First-principles data

Within r2SCAN, monoclinic Ge1 Pt1 S3 Se1 [No. 12] is found to have a ΔHf of -0.42 eV per atom.
Measurements on unstrained SiC (cubic, F-43m) find a smallest direct gap of 6.0 eV (300 K). 2H-SiC [No. 186] ([1-100], [11-20] shear strain component = +4.5%) was studied in DD-r2SCANH, where its computed minimum direct band gap equals 5.269 eV.
Within PET-OMat-S (machine-learned potential), orthorhombic Au1 Ca1 Ni1 [No. 74] (remark: without LO-TO splitting) is found to have a highest-frequency Γ mode without LO–TO splitting of 218 cm-1.
Within HSE06, Zn2GaAl [C2/m] (at 8 GPa) is found to have an atomic volume of 14.8 Å^3/atom.
Within PBEsol, orthorhombic Al2 In1 P3 [No. 44] is found to have a wavenumber of the lowest-lying optical phonon at the Brillouin zone centre (negative if imaginary) of 86.57 cm-1, a direction-averaged lattice contribution to the thermal conductivity at 300 K of 28.57 W/m·K and a κl,avg (300 K, no isotope scattering) of 28.63 W/m·K.
hexagonal As1 Br1 Se1 [No. 186] was studied in vdW-DF-C09, where its computed band-gap energy equals 1.02 eV.
Within PBEsol, rhombohedral Al1 Ga3 O8 Zn2 [No. 166] ((0001)-plane biaxial strain: +3%) is found to have a direction-averaged in-plane stress σip (positive for tension) of 10.59 GPa.
Within HSE06, Ca2LaCu [P4mm] (remark: without LO-TO splitting) is found to have a highest-frequency Γ mode without LO–TO splitting of 149 cm-1.
monoclinic Hf2 S6 Zr1 [No. 8] (+1% strain applied along the [100] axis) was studied in r2SCAN0, where its computed minimum direct band gap equals 2.847 eV, its E_strain equals 0.686 meV atom⁻¹ and its axial stress under uniaxial loading (tensile positive) equals 0.972 GPa.
Within PBEsol, CaSiTeO6 [P-6c2] (+3% uniaxial strain along [0001]) is found to have a computed band-gap energy of 3.41 eV.
Within HSE06, tetragonal Ni2 Sc1 Si2 [No. 139] is found to have a wavenumber of the lowest-lying optical phonon at the Brillouin zone centre (negative if imaginary) of 165.0 cm-1.
tetragonal Ce1 Mg1 Sn1 [No. 139] was studied in HSE06 (remark: doubtful), where its ΔHf equals -0.95 eV per atom.
trigonal Co1 In1 Ni2 Sb1 [No. 156] was studied in PET-OMat-S (machine-learned potential), where its B0 equals 125 GPa.
Within PBEsol, monoclinic Au2 Cd1 Ge1 S3 Te1 [No. 8] is found to have a ΔHf of -0.17 eV per atom.
In3Al4P4Bi3 [R3m] was studied in rMS-RPBEl, where its D(E) averaged from about 0.4 eV below to about 0.4 eV above EF equals 0.242 states/eV per atom.
KNaS [P63/mmc] was studied in HSE06, where its ΔHf equals -1.11 eV per atom.